Simulation summary

* (11-20)-oriented rhombohedral LuSF surface (R-3m), slab thickness = 7.8 Å: r2SCAN surface energy 0.82 J/m²
* (10-10)-oriented hexagonal Ca3NiAl3Si2 surface (P-62m), slab thickness = 17.7 Å: SCAN+rVV10 (remark: doubtful: it includes the strain energy of another functional's geometry) surface energy 1.25 J/m²
* Pd2SeS3 (P21), (100) surface, 11.5 Å film: HSE06 surface energy 0.55 J/m²
* (100)-oriented tetragonal MgAuZn2 surface (I-4m2), slab thickness = 12.2 Å: TM (remark: doubtful: it includes the strain energy of another functional's geometry) surface energy 1.26 J/m²
* CoPtF6 (R-3), (10-10) surface, 5.8 Å film: MACE-MPA-0 (machine-learned potential) surface energy 0.47 J/m²
* (11-20)-oriented trigonal Sn2GeSe3 surface (P3m1), slab thickness = 4.1 Å: r2SCAN surface energy 0.15 J/m²
* (11-20)-oriented rhombohedral PdAl4Si surface (R-3m), slab thickness = 8.5 Å: PET-OMat-S (machine-learned potential) surface energy 0.94 J/m²
* (110)-oriented tetragonal TaNb2Al surface (P4/mmm), slab thickness = 7.2 Å: r2SCAN+SOC surface energy 2.33 J/m²
* CrCo5Ga4 (P4/mmm), (110) surface, 8.0 Å film: r2SCAN (remark: doubtful) surface energy 1.86 J/m²
* (001)-oriented CrB-type nickel monoboride surface, slab thickness = 7.4 Å: PBEsol surface energy 2.85 J/m²
* (0001)-oriented rhombohedral Ti3W4 surface (R-3m), slab thickness = 19.0 Å: r2SCAN surface energy 3.29 J/m²
* YMnC2 (P63/mmc), (11-20) surface, 8.4 Å film: PBEsol (remark: doubtful) surface energy 1.90 J/m²